Simulation summary

Formula	Space group	System	Functional	Remark	Result
WO3 (amorphous)	-	one Ar atom, at rest in the deepest energy well of a single cell, centered 3.2 Å from the closest atom of the undisturbed matrix, with a closest contact of 3.26 Å between Ar and O	r²SCAN+rVV10	a learned potential made the glass; bonds of the glass change; its cells are open ones, with large voids; counted from a lower form of the glass	q_Bader(Ar) 0.00 e; maximum atomic displacement of the glass 0.47 angstrom; glass-network distortion energy ΔE_dist 0.00 eV
amorphous Ga-Zn-O with Ga:Zn = 1:5	-	Ga atom (bonded to 5 O; 3.76 Å from the defect) at interstitial H (charge -1; as a hydroxyl; nearest metals Zn at 2.3 Å, Zn at 2.3 Å, Zn at 2.4 Å, Zn at 2.4 Å and Zn at 2.5 Å)	HSE06 on r²SCAN geometries	such values missed their lab check; a learned potential made the glass; it may ionize in a larger cell; metals trap two of the electrons, and in HSE06 such forms are almost never as stable as charge +1; includes a lasting rearrangement of the glass	C_Q (e²qQ/h) of ⁷¹Ga 6.0 MHz
Ta-site Na in amorphous Ta50N32O18	-	averaged over sites	PBEsol on r²SCAN geometries	not checked against measurements; a learned potential made the glass; only 2 sites gave a value; sites were chosen for an easy hop of the host's atom	E_b(solute–V_Ta), neighbouring pair, positive for attraction -0.01 eV; vacancy-hop activation energy relative to Ta self-diffusion (migration barrier difference minus binding energy) -1.59 eV
SiH2I2* → SiHI2* + H* over Si-terminated tetragonal MoSi2(112) in the presence of 1.8 C6H6 per nm²	-	in-plane cell area 1.65 nm²	harmonic transition-state theory on optB88-vdW//rev-vdW-DF2	the same calculation in rev-vdW-DF2 missed its lab check on clean surfaces' barriers	log₁₀ of the forward rate constant k_f (s⁻¹) at 200 °C 8.9; log₁₀ of the forward rate constant k_f (s⁻¹) at 300 °C 9.4; log₁₀ of the forward rate constant k_f (s⁻¹) at 400 °C 9.9; common logarithm of the reaction probability per surface collision from the gas phase at 300 °C, layer blocking not included -0.4
tetragonal Si2 W1	I4/mmm, No. 139	substrate-free layer, 3.12 nm thick, parallel to the (001) plane, atomic layers: 24, termination: Si on W (both faces), unrelaxed first interlayer spacing: 1.29 Å, temperature: 300 K, current direction: [010]	r2SCAN	not checked against measurements	Sharvin conductance per unit width 8.01 G₀/nm; ballistic conductance per unit cross-sectional area 0.199 ×10¹⁵ S/m²; area-normalized ballistic conductance relative to bulk 1.54; σ/σ_bulk in the constant relaxation time approximation with τ = τ_bulk 1.26
Ge-Ge scission by NH2O⁻(aq) (Ge model cluster: GeH(OH)2-GeH3)	-	3 added explicit waters, c(etchant) = 1 mol/L, along the associative path	ωB97M-V/SMD//B3LYP-D4	this method missed its lab check; no saddle was found, so a constrained structure stands in for it	electronic energy ΔE of the first TS (formation of the germanium-oxygen bond) with the isolated reactants as zero -37.9 kJ/mol
a 3-atom Mg cluster on bare NiSi(010), in the setting Pnma, whose b is the shortest axis	-	lowest flat-lying form	r²SCAN+rVV10	the thin slab distorts; the surface is metastable, as it has a lower form	shortest Mg-Mg distance in the cluster 3.18 angstrom; min. distance to a surface nickel atom 2.51 angstrom; net Bader charge of the cluster 4.35 e; μ_spin(cluster), Hirshfeld 0.0 μB; adhesion energy relative to the free cluster frozen in its supported geometry (positive = bound) 7.68 eV
amorphous HfO2 on single-layer WSe2	-	O vacancy with added F (charge +1; 0.5 Å into the amorphous HfO2 from the interface; nearest its centre are F at 0.0 Å, Hf at 1.9 Å and O at 2.6 Å) in a stack	PBEsol on HSE06+D3(BJ) geometries	atoms' shifts narrowly missed their lab check; one small model of the interface; includes a wider rearrangement of the stack; atoms move off their sites	initial-state shift in the 4f binding energy of one hafnium atom caused by the defect centered 3.3 Å away 0.03 eV; initial-state shift in the 1s binding energy of one oxygen atom caused by the defect centered 3.4 Å away -0.68 eV; initial-state shift in the 4f binding energy of one hafnium atom caused by the defect centered 3.5 Å away 0.19 eV; initial-state shift in the 1s binding energy of one oxygen atom caused by the defect centered 3.6 Å away 0.13 eV; initial-state shift in the 1s binding energy of one oxygen atom caused by the defect centered 3.7 Å away -0.27 eV; mean initial-state O 1s core-level shift (CLS) in binding energy due to the defect for 2 atoms at 3.9 Å from its centre 0.45 eV
rhombohedral Bi2Se3	-	cobalt at the bismuth position	DD-RSH-CAM	a further charge may be stable; this method missed its lab check	q_max (stable charge states) 0.00 e; lowest stable charge state -1 e
gaseous ZrCp2Cl	-	name: chlorobis(cyclopentadienyl)zirconium	binary-encounter-Bethe (BEB) theory on G0W0 levels//ωB97X-D3(BJ)	not checked against measurements	electron collisional ionisation rate coefficient in a Maxwellian plasma with kT_e = 2 eV 2e-15 m³/s; electron collisional ionisation rate coefficient in a Maxwellian plasma with kT_e = 3 eV 1.1e-14 m³/s; electron collisional ionisation rate coefficient in a Maxwellian plasma with kT_e = 5 eV 5.8e-14 m³/s; electron collisional ionisation rate coefficient in a Maxwellian plasma with kT_e = 10 eV 2.6e-13 m³/s
a-In2O3	-	O atom (bonded to 3 In; 2.95 Å from the defect) at interstitial H (charge -1; as a hydroxyl; nearest metals In at 2.5 Å, In at 2.6 Å, In at 2.8 Å, In at 2.9 Å and In at 3.0 Å)	HSE06 on r²SCAN geometries	such values missed their lab check; a learned potential made the glass; it may ionize in a larger cell; metals trap two of the electrons, and in HSE06 such forms are almost never as stable as charge +1; includes a lasting rearrangement of the glass; the sign means little, as η is near 1	¹⁷O quadrupolar coupling constant C_Q 3.86 MHz
Ni2Al3	P-3m1	Bi migration by the vacancy mechanism, on Al's site, paired with a vacancy of Al, rich limits set by the pure elements or spontaneous vacancies, ignoring other compounds	optB86b-vdW on r²SCAN geometries	the same calculation in r2SCAN missed its lab check; an upper bound; diffusion in real samples may be far faster	Ni-rich activation energy for diffusion via equilibrium vacancies 2.40 eV; Al-rich activation energy for diffusion via equilibrium vacancies 3.42 eV
splitting of chemisorbed AlH(CH3)Cl into adsorbed Al(CH3)Cl and a hydrogen adatom on Al-terminated NiAl(100)	-	-	rev-vdW-DF2	this method puts whole depositions too far uphill	ΔE_r (each adsorbed species calculated separately) 0.00 eV
Mo(PhEt)2 adsorbed on Mo(321) precovered with 7.8 H per nm²	-	1.67 nm² cell, PhEt: ethylbenzene	rev-vdW-DF2	an adsorbate's ring lies on the surface, and has nearly left its metal	Bader net charge Q_ads -1.45 e; change in surface work function after adsorption -1.33 eV; highest-frequency harmonic mode of the adsorbate 3089 cm⁻¹
surface reaction Ta(CH3)3(NH3)Cl2(a) → Ta(CH3)3(NH2)Cl2(a) + H(a) on the N termination of ε-TaN(10-11)	-	-	r²SCAN+rVV10//rev-vdW-DF2	this method puts whole depositions too far uphill; a bond is so stretched that an adsorbate may be little more than its pieces; a pose with a barely broken bond is lower	ΔE_r (each adsorbed species calculated separately) -0.57 eV
bare Rh(111) substrate	-	ordered monolayer of the thiol C6H5F9S (R-SH → RS* + ½ H2, R = 1H,1H,2H,2H-perfluorohexyl), molecular coverage 2.3 nm⁻², 1 per periodic cell	rev-vdW-DF2	not checked against measurements	reaction energy per molecule relative to the uncoated surface and gas-phase molecules (negative = favorable) -2.31 eV; area-normalized reaction energy with respect to the uncoated substrate and the vapor (negative values favorable) -5.3 eV/nm²; work function of the bare surface 5.46 eV
zirconium adatom on tungsten (211)	-	-	transition-state theory on r²SCAN+rVV10 with PBEsol's prefactor	this method missed its lab check on barriers; the program warned about an electronic state; the slab's magnetism may be an artefact; the prefactor is assumed, and may be tenfold off	single-path rate of place exchange between adatom and surface atom at 25 °C 3.3e-28 s⁻¹; single-path rate of place exchange between adatom and surface atom at 100 °C 3.5e-20 s⁻¹; single-path rate of place exchange between adatom and surface atom at 250 °C 4.8e-11 s⁻¹; single-path rate of place exchange between adatom and surface atom at 400 °C 5.6e-06 s⁻¹
missing O atom near the interface of a SiO2 film on Ge(001)	-	0.5 Å into the amorphous SiO2 from interface 1, total charge 0, reaction: Si-Ge + H2 → Si-H + H-Ge	r2SCAN	one path at one site in one model; an end point may not be fully relaxed; may include a change elsewhere in the stack; the path dips below its start; the reactants have a lower arrangement; not checked against measurements	energy of the initial state with respect to the neutral site plus free H2 0.94 eV
gas-phase reaction of CoCl2 with CH3CH2I giving the oxidative-addition product Co(C2H5)Cl2I	-	-	PBE0-D3(BJ)//ωB97X-D3(BJ)	the same calculation in ωB97M-V missed its lab check on activation energies; backside and radical paths weren't searched	298 K activation enthalpy for the doublet channel measured from the separated-reactant asymptote 142.3 kJ/mol
anatase TiO2	I41/amd	Ni on Ti's site, charge +1, spin 1/2, about Cs symmetry	r²SCAN on HSE06 geometries	a lower, rearranged state exists	sum of Ni atomic spin populations 0.02 electrons; sum of O atomic spin populations 1.02 electrons; sum of Ti atomic spin populations -0.03 electrons
wurtzite GaN	P63mc	Mn on Ga's site next to interstitial N, charge -1, spin 2, about Cs symmetry, nucleus: Mn with 5 N at 1.92 to 2.12 Å, part of the defect and with the most spin	DD-PBE0 on HSE06 geometries	-	∫(ρ↑ − ρ↓) dV over the atom's Voronoi cell 3.880 electrons
gaseous SnH2(NH2)2	-	name: diamidodihydridotin	binary-encounter-Bethe (BEB) theory on G0W0 levels//ωB97X-D3(BJ)	not checked against measurements	total electron-impact ionization cross section at 10 eV 0.0919 Å²; total electron-impact ionization cross section at 12 eV 0.525 Å²; total electron-impact ionization cross section at 15 eV 1.94 Å²; total electron-impact ionization cross section at 20 eV 4.40 Å²; total electron-impact ionization cross section at 30 eV 7.71 Å²; total electron-impact ionization cross section at 50 eV 10.2 Å²
near-interfacial V_O defect containing 2 added F atoms, m-HfO2(001) on a-SiO2	-	defect depth 0.5 Å from interface 2, host m-HfO2	HSE06	one site in one model; includes a wider rearrangement of the stack; not checked against measurements	binding energy (positive if bound) relative to 2 separate atoms of interstitial F 4.7 Å into the amorphous SiO2 (Fermi level at the VBM of monoclinic HfO2) 7.20 eV; binding energy (positive if bound) relative to 2 separate atoms of interstitial F 4.7 Å into the amorphous SiO2 (Fermi level at mid-gap of monoclinic HfO2) 7.20 eV; binding energy (positive if bound) relative to 2 separate atoms of interstitial F 4.7 Å into the amorphous SiO2 (Fermi level at the CBM of monoclinic HfO2) 1.89 eV
hydroxylated wurtzite ZnO(0001), with 5.6 bridging OH per nm²	-	ordered monolayer of the aminosilane C22H49NSi (O-H* + R-SiMe2(NMe2) → O-SiMe2R* + HNMe2, R = octadecyl), molecular coverage 2.22 nm⁻², 2 per periodic cell	rev-vdW-DF2	this kind of calculation missed its lab check; the polar slab has an unscreened field	ML thickness (top atom of uncoated substrate to top atom of film, leaving out H) 12.2 angstrom
α-Al2O3	R-3c, No. 167	interstitial tungsten atom, net magnetization 1 μB (q = -1), 0 μB (q = -2)	HISS	one charge is never the lowest (negative U); such values missed their lab check	spectral width of the emission at T = 0 K (h⁺ capture, initial q = -2) 0.70 eV
amorphous In-Zn oxide (In:Zn = 1:5)	-	O atom (neighbours Zn at 1.96 Å (which has 4 O), Zn at 1.99 Å (4 O), Zn at 2.00 Å (4 O), In at 2.12 Å (5 O)), defect-free, quenched sample 5, 1 eV broadening, energy scale calibrated to ZnO's measured peak	r²SCAN with half a core hole	not checked against measurements; a learned potential made the glass	O K-edge XANES peak height (absolute cross section, peak 1 of 3) 0.86 Mb; oxygen K-edge photoabsorption cross section at peak 2 of 3 0.88 Mb; O K-edge absorption cross section at the 3rd of 3 peaks 0.93 Mb
Ge(100)-(2×1), with one OH and one H on each dimer, and every OH on the same side of the row	-	band of the rock of CH3 bonded to C (mixed with the rock of CH2 bonded to C and N; the lower in wavenumber of 2 such; one mode per cell) at the reacting site after the step O-H* + Hf(NEtMe)4 → O-Hf(NEtMe)3* + HNEtMe, 1.3 nm² cell	rev-vdW-DF2	the product may have lower forms	harmonic normal-mode frequency 792 cm⁻¹
β-Si3N4(0001) covered with NH2 (6.0 nm⁻²) and NH (6.0 nm⁻²)	-	band of the rock of CH3 bonded to Si (mixed with the bend of NH bonded to two Si; the 3rd highest in wavenumber of 3 such; one mode per cell) at the reacting site after the step N-H* + SiMe3Cl → N-SiMe3* + HCl, in-plane cell area of 1.5 nm²	r²SCAN+rVV10	not checked against measurements; the product may have lower forms; less sure, as it couples to atoms that were held	infrared intensity per cell for polarization perpendicular to the surface 0.6 km/mol
cassiterite (SnO2)	-	cadmium at the tin position, charge +1, spin 3/2, about C1 symmetry, nucleus: Cd with 6 O at 2.11 to 2.31 Å, part of the defect, 2.3 Å from the atom with the most spin	r²SCAN on HSE06 geometries	the isotropic part lacks core polarization	¹¹¹Cd isotropic hyperfine coupling constant 202 MHz; axial hyperfine parameter b of ¹¹¹Cd (defined by A∥ = a + 2b) 15.2 MHz
Si(100)-(2×1), with one H on each dimer atom, after 6.8 exchanges per nm² of H for F	-	one impact of a neutral 25 eV Ar atom, incident along the normal, aimed at a point 0.1 Å from the highest Si atom, on a line that passes 0.59 Å from F 1.5 Å above the top and 0.10 Å from Si at the top, slab at 0 K, at the moment of the greatest force on the projectile	PBEsol on r²SCAN geometries	not checked against measurements; one trajectory, not a mean	potential energy relative to the slab at rest and the projectile at infinity 8.11 eV
α-cristobalite SiO2(101) with a single-silanol density of 4.9 nm⁻²	-	band of the wag of CH2 bonded to C and Ru (the higher in wavenumber of 2 such; one mode per cell) at the reacting site after the step O-H* + Ru(EtCp)(dmpd) → O-Ru(dmpd)* + EtCpH (dmpd = 2,4-dimethylpentadienyl), in-plane cell area of 1.6 nm²	rev-vdW-DF2	not checked against measurements; the product may have lower forms	infrared intensity per cell for polarization perpendicular to the surface 57 km/mol
Ni segregated to the coincidence interface between Rh(111) and Ti(0001)	-	area per solute 1.00 nm², surface cell ratio 16:13, relative rotation 13.9°, residual Ti strain 1.6% / 1.6%	PBEsol	not checked against measurements; an idealized interface, with no sites tried inside the Ti; a lower structure may exist	segregation energy at the most stable site, relative to a substitutional site in bulk Rh (negative = favorable segregation) -0.23 eV